Computed values

tetragonal Ta-Nb-Mo compound TaNb₁₄Mo (space group P4/mmm) / r2SCAN / shear modulus: 21.3 GPa / Young's modulus: 61.6 GPa / Poisson ratio: 0.44 / density: 9.17 g/cm³ / hydrostatic bulk modulus: 181 GPa / universal anisotropy index: 5.6
monoclinic As1 La4 Se2 Si1 (space group P2/m) / r²SCAN+rVV10 / bulk modulus: 69 GPa
tetragonal Ca-Ag-Au compound Ca₅AgAu₄ (space group P4/mmm) / r2SCAN / interband ε2 (3 eV): 5.4 / interband ε2 (5 eV): 5.6
La2Pd3Zn2 (space group Cmcm) / r2SCAN / field gradient Vzz (Zn): -1.62 ×10²¹ V/m² / field gradient's asymmetry (Zn): 0.07 / quadrupole coupling size (Zn): 4.77 MHz / highest NQR line (Zn): 1.43 MHz